Calculated properties

* ScIr2Ga4 (R-3m): optB88-vdW DOS within ~0.2 eV of EF 0.493 states/eV per atom
* tetragonal CaZr2Pt3 (P4/mmm): N12 DOS within ~0.2 eV of EF 0.769 states/eV per atom
* hexagonal HfAl2Ga6 (P6/mmm): GGA-PBEsol (remark: doubtful: the k-mesh, or the interpolation on it, may be too coarse) DOS within ~0.2 eV of EF 0.430 states/eV per atom
* Mo2WSe6 (C2/m): rev-vdW-DF2 DOS within ~0.2 eV of EF 0.582 states/eV per atom